Simulation summary

| Compound | Case | Theory | Remark | Smallest hydrogen–acceptor separation in hydrogen bonds donated to this atom by oxygen [Å] | Height along the surface normal, measured from the adsorbate-free slab's topmost heavy atom [Å] |
|---|---|---|---|---|---|
| amorphous Ta2O5 with 4.7 OH per nm² | Cl atom (no bond to the surface; accepting 3 H bonds from O) of reacted SiCl4 (split into Cl3Si (on O) and Cl (with no bond to the surface)), coverage 0.79 per nm² | r2SCAN+rVV10 | one small patch, and a learned potential made the glass; the surface is metastable, as it has a lower form; other products may be lower | 1.87 | 0.1 |